Calculated properties

IrNi2 in I4/mmm, (001) surface, 15.4 Å film | PET-OMAD-S (machine-learned potential) | surface energy γ: 2.3 J m⁻²
W2SeTe3 in #8, ultrathin sheet, number of layers: 2 | HSEsol (remark: doubtful) | ionization potential (IP): 4.8 eV
RbZn2BO3Br2 in #155, Ga incorporated on the Zn sublattice (Ga_{Zn}), sublattice concentration 1/8 | DFT-LDA (remark: doubtful: it includes the strain energy of another functional's geometry) | substitutional energy: 1.4 eV
InAl7P2As6 in R3m, neutral Al vacancy (site 7 of 7), 48-atom cell, from the pure elements | HSE (remark: doubtful: it includes the strain energy of another functional's geometry) | formation energy: 5.1 eV
Sc4Pd2NiZn in #166 | HISS | density of states within about 0.4 eV of the Fermi energy: 0.505 states/eV per atom
CoCu5Al in #160 | GGA-PBEsol | atomic volume: 12 Å³/atom
HfZrVN3 (010) in #44, thickness t = 4.4 Å | GGA-PBEsol | density of states within about 0.2 eV of the Fermi energy: 0.524 states/eV per atom | spin polarization P close to the Fermi level: 10.90 % | maximum local spin moment: 0.853 Bohr magnetons
Rh6CoPt2, thin (100)-oriented layer, approximately 11 Å thick, indexed in the ordered unit cell, with Ru on the outermost Rh sites | r²SCAN (remark: doubtful) | WF: 4.5 eV
Ce2Ni2Sn in Immm, (001) surface, 3.9 Å film | GGA-PBEsol | WF: 2.4 eV
RbTl2F7 in #65 | GGA-PBEsol | average electron effective mass: 0.40 m_e
Ti5Ge2Si in #69, neutral antisite Ge on the Ti sublattice (Ge_{Ti}) (14-fold site), 32-atom host supercell, chemical potentials taken from the elemental phases | MACE-MPA-0 (machine-learned potential) | formation energy: 1.6 eV
MnPtSe3S in #6 | rev-vdW-DF2 | incompressibility: 48 GPa
Ba2V3O9 in #4, K incorporated on the Ba sublattice (K_{Ba}) (10-fold site), sublattice concentration 1/4 | r²SCAN | a-axis lattice constant: 8.175 Å | b-axis lattice constant: 5.987 Å | c lattice constant: 9.311 Å | average distance from the impurity site to the 10 nearest atoms: 2.895 Å | volume change per atom: -0.570 %
FeRh2In in #225 | HSE | density of states within about 0.2 eV of the Fermi energy: 0.187 states/eV per atom | spin polarization P close to the Fermi level: 97.06 % | maximum local spin moment: 3.734 Bohr magnetons
BaMg2PtAu in I4mm, (100) surface, 4.4 Å film | HSE | calculated band gap E_g: 0.0 eV
Ru5Ir4 in #139 | HSE | calculated band gap E_g: 0.0 eV
WRhNi6 (100) in #139, thickness t = 9.1 Å | GGA-PBEsol | WF: 4.9 eV
Ti2PdSi2 in #12 | WC | density of states within about 0.4 eV of the Fermi energy: 0.622 states/eV per atom
Ca2MgSbBi in Cmc21 | r²SCAN | E_form: -1.0 eV atom⁻¹
TlMnSbI6 in P312, (11-20) surface, 15.0 Å film | GGA-PBEsol | surface energy γ: 0.1 J m⁻²
Rh3Ga, (111) film, about 13 Å thick, with Pt for the outermost Ga | GGA-PBEsol | WF: 5.4 eV
CaHfSiO5 in #15, Bi incorporated on the Si sublattice (Bi_{Si}), sublattice concentration 1/4 | GGA-PBEsol | total spin moment per cell: 1 Bohr magnetons | maximum local spin moment: 0.240 Bohr magnetons
LiZrPdAl in F-43m, Y substituting for Zr, 1 in 8 | PET-OMat-S (machine-learned potential) | substitutional energy: 0.0 eV
tetragonal PbTiO3 in P4mm, Ge substituting for Pb, 1 in 8 | GGA-PBEsol | substitutional energy: 0.5 eV
LiCu2TaSeS3 in #8 | GGA-PBEsol | mass density: 4.486 g/cm³ | average nearest-neighbour interatomic distance: 2.339 Å | a-axis lattice constant: 7.680 Å | b-axis lattice constant: 7.825 Å | c lattice constant: 6.042 Å | lattice angle β of the conventional cell: 91.97 deg
NbCo in #11 | GGA-PBEsol | atomic volume: 14 Å³/atom
Pb3SnO in #221 | r2SCAN+rVV10 | density of states within about 0.4 eV of the Fermi energy: 0.267 states/eV per atom
Ga2NP in #1, Se incorporated on the P sublattice (Se_{P}) (site 2 of 2), sublattice concentration 1/8 | r²SCAN | a-axis lattice constant: 3.552 Å | b-axis lattice constant: 6.085 Å | c lattice constant: 6.144 Å | average distance from the impurity site to the 4 nearest atoms: 2.466 Å | volume change per atom: 1.501 %
Al3P2Sb in #115 | DFT-LDA | calculated largest spacing between adjacent energy levels near the Fermi level: 0.572 eV | calculated E_gap (HOMO-LUMO): 0.572 eV
V2Te3 in R-3c, neutral V interstitial, 30-atom cell | PBEsol+DMFT | long-time d-shell moment in the paramagnet (maximum over sites): 2.768 Bohr magnetons | maximum instantaneous local moment of a d shell: 3.033 Bohr magnetons
W2Mo5 in #139 | GGA-PBEsol | elastic stiffness c44: 119.3 GPa | ν_VRH: 0.301 | longitudinal acoustic velocity (polycrystalline average): 6.016 km s⁻¹ | aggregate shear-wave velocity V_S: 3.213 km s⁻¹ | Debye temperature (elastic): 429.1 K
La3Ni4Si2 (010) in #12, thickness t = 6.0 Å | r²SCAN | density of states within about 0.2 eV of the Fermi energy: 0.913 states/eV per atom